First-principles data

ordered PtNi3Ge0.5Si3.5 (No. 6), ε_biax = -3% in the (001) plane, all other strains zero
functional: DFT-PBE
average nearest-neighbour interatomic distance: 2.291 Å
minimum distance from Ge to its nearest neighbors: 2.349 Å
longest center-to-vertex distance in the Ge coordination polyhedron: 2.743 Å

InBAl2N4 (P-42m)
functional: SevenNet-0 (machine-learned potential)
ΔE_f: -0.69 eV per atom